With hybrid DFT (HSE06), we obtain for the (011) facet of parakeldyshite (Na2ZrSi2O7) (Na-terminated, with O beneath, from the bulk band edges) an ionization energy of 7.21 eV.
With hybrid DFT (HSE06), we obtain for the (101) surface of RbNaO (space group P4/nmm) (ending in Rb over Na, from the bulk band edges) an ionization energy of 2.52 eV.
With DFT (r2SCAN), we obtain for an YZr2F11(112) slab (space group Ibam, no. 72) (terminated by a half layer of F, with F beneath, from the bulk band edges) an ionization energy of 10.95 eV.
With hybrid DFT (HSE06), we obtain for a Na3La9O3(BO3)8(10-10) slab (space group P-62m, no. 189) (terminated by a half layer of O, with 2 La beneath, from the bulk band edges) an ionization energy of 6.93 eV.
With r2SCAN+rVV10, we obtain for a Sr4SnSe5(110) slab (space group I4, no. 79) (terminated by a half layer of SnSe, with SrSe beneath, from the bulk band edges) an ionization energy of 4.77 eV.
Calculations on a MnZr(BO3)2(10-14) slab (space group R-3, no. 148) (O-terminated, with O and MnZrB2O2 beneath, from the bulk band edges) with r2SCAN+U yield an ionization energy of 6.58 eV.
Calculations on a Ba7Ca2Mn3Cr2O20(001) slab (space group C2/m, no. 12) (O-terminated, with a half layer of Ba and Cr beneath, from the bulk band edges) with r2SCAN+U yield an ionization energy of 3.95 eV.
Calculations on the (101) surface of BiAsO4 (space group I41/a) (ending in Bi over O, from the bulk band edges) with DFT (r2SCAN) yield an ionization energy of 6.54 eV.